formula & case & functional & remark & result \\
\hline
reaction of Si(NH$_2$)F$_2$-NHSiH$_3$ (SiN cluster model) with liquid water to break the Si-N bond & 3 additional explicit water molecules, pure water, associative mechanism & ωB97M-V/C-PCM//B3LYP-D4 & this method missed its lab check & Gibbs energy of the fourth transition state relative to the separated reactants (Si-O forms, 25 °C) 13.7 kJ/mol; Gibbs energy of the fourth intermediate relative to the separated reactants (adduct, 25 °C) 3.6 kJ/mol; Gibbs energy of the fifth transition state relative to the separated reactants (2 H transfers, 25 °C) 27.4 kJ/mol; Gibbs energy of the fifth intermediate relative to the separated reactants (adduct, 25 °C) -42.2 kJ/mol; Gibbs energy of the sixth transition state relative to the separated reactants (Si-N breaks, 25 °C) -21.8 kJ/mol; Gibbs energy of the product complex relative to the separated reactants (25 °C) -54.6 kJ/mol \\
solid Al2(tBu)2(NEtMe)2Cl2 & molecular crystal, space group P-421c, 4 formula units per primitive cell & rev-vdW-DF2 & - & mean Al-Cl bond length 2.166 Å; mean Al-C bond length 1.995 Å; mean Al-N bond length 1.969 Å; shortest intermolecular Cl-H contact 2.87 Å; shortest intermolecular Cl-C contact 3.46 Å; shortest intermolecular H-H contact 2.29 Å \\